Computed values

ZnTe (zinc telluride), neutral H in an interstitial position, 32-atom host supercell; PBE+D3(BJ) (remark: doubtful); net μ_spin per cell 0.009 Bohr magnetons; largest local magnetic moment (spin contribution) 0.001 Bohr magnetons
NbHfCN in P3m1, neutral C-site vacancy, 36-atom host supercell; DFT (PBE); mean density of states in a window of roughly ±0.4 eV centred on EF 0.284 states/eV per atom
MoWO₆ in P4mm, neutral W-site vacancy, 32-atom host supercell; DFT (r2SCAN) (remark: doubtful); net μ_spin per cell 4 Bohr magnetons
Zr3N2 in R-3c; PET-OMat-S (machine-learned potential); mean atomic volume 14.5 Å^3/atom